| formula | case | method | remark | transition level above valence band of 4H-SiC (+1/0) [eV] |
|---|---|---|---|---|
| Si vacancy with N in place of C beside it near the interface of SiO2 on the polar faces of 4H-SiC | depth 3.2 Å in the 4H-SiC, SiO2 on Si-face (0001), interface 1 | TASK | one site in one model; one charge is only metastable; the defect moves or rebonds away from this site; includes a wider rearrangement of the stack; its rebonding leaves an atom further out short of a bond; a broken-symmetry spin state; the same calculation in HSE06 missed its lab check | -0.83 |